We ran rev-vdW-DF2 on subsurface interstitial Cl under the Si-terminated C54-TiSi2(111) surface (axes a < b < c, 1.5 Cl atoms/nm², most stable site 2.15 to 4.3 Å deep) (remark: the clean surface is partly reconstructed; metastable, as a structure with a displaced host atom lies over 1 eV lower) and found that its ν_min(Cl) (lowest of 3 modes, fixed host) is 211 1/cm, its middle of the three vibrational frequencies of Cl (host atoms fixed) is 241 1/cm and its frozen-host frequency of the hardest of the three vibrational modes of the chlorine atom is 313 1/cm.
When Cl adsorbed on Ni/Si-terminated NiSi(111) (axes b < a < c, 1.3 Cl atoms/nm², most stable site) is calculated with rev-vdW-DF2, the ν_min(Cl) (lowest of 3 modes, fixed host) is 74 1/cm, the middle of the three vibrational frequencies of Cl (host atoms fixed) is 84 1/cm and the frozen-host frequency of the hardest of the three vibrational modes of the chlorine atom is 329 1/cm.
We ran r2SCAN on an excess chlorine atom in a-Ta36Si14N50 (in one cell, at the most stable site, with nearby atoms Ta 2.52, Ta 2.54, Ta 2.75, N 2.84, Ta 2.86, N 2.87, N 2.88 Å away) (remark: a most stable site has a host atom moved to another place, and a lower one may have been missed; a learned potential made the glass) and found that its chlorine vibrational wavenumber in the fixed host (lowest of three modes) is 213 1/cm, its Cl vibrational frequency (host atoms fixed, middle of three modes) is 244 1/cm and its Cl vib. freq. (highest of 3, fixed host) is 303 1/cm.
We ran rev-vdW-DF2 on atomic Cl on the Rh(100) surface (1.7 Cl atoms/nm², most stable site) and found that its ν_min(Cl) (lowest of 3 modes, fixed host) is 110 1/cm, its middle of the three vibrational frequencies of Cl (host atoms fixed) is 112 1/cm and its frozen-host frequency of the hardest of the three vibrational modes of the chlorine atom is 199 1/cm.
We ran r2SCAN on an excess chlorine atom in a-MoN (in one cell, at the most stable site, with nearby atoms Mo 2.45, Mo 2.46, Mo 2.52, Mo 2.63, N 2.67, N 2.67 Å away) (remark: a most stable site has a host atom moved to another place, and a lower one may have been missed; a learned potential made the glass) and found that its chlorine vibrational wavenumber in the fixed host (lowest of three modes) is 227 1/cm, its Cl vibrational frequency (host atoms fixed, middle of three modes) is 288 1/cm and its Cl vib. freq. (highest of 3, fixed host) is 331 1/cm.
When subsurface interstitial Cl under the Si-terminated NiSi2(111) surface (2.0 Cl atoms/nm², most stable site 2.58 to 5.16 Å deep) is calculated with rev-vdW-DF2 (remark: a whole plane shifted sideways, so it may depend on the slab's size), the ν_min(Cl) (lowest of 3 modes, fixed host) is 201 1/cm, the middle of the three vibrational frequencies of Cl (host atoms fixed) is 301 1/cm and the frozen-host frequency of the hardest of the three vibrational modes of the chlorine atom is 369 1/cm.
When an excess chlorine atom in a-Ti37Al27C36 (in one cell, at the highest saddle of the easiest endless path, with nearby atoms Al 2.22, Al 2.26, Ti 2.35, Al 2.54 Å away) is calculated with r2SCAN (remark: a learned potential made the glass; no mode is imaginary here, as the unstable one also moves the host), the chlorine vibrational wavenumber in the fixed host (lowest of three modes) is 182 1/cm, the Cl vibrational frequency (host atoms fixed, middle of three modes) is 248 1/cm and the Cl vib. freq. (highest of 3, fixed host) is 293 1/cm.
We ran rev-vdW-DF2 on atomic Cl on the stepped Ir(211) surface (1.4 Cl atoms/nm², most stable site) and found that its ν_min(Cl) (lowest of 3 modes, fixed host) is 65 1/cm, its middle of the three vibrational frequencies of Cl (host atoms fixed) is 182 1/cm and its frozen-host frequency of the hardest of the three vibrational modes of the chlorine atom is 276 1/cm.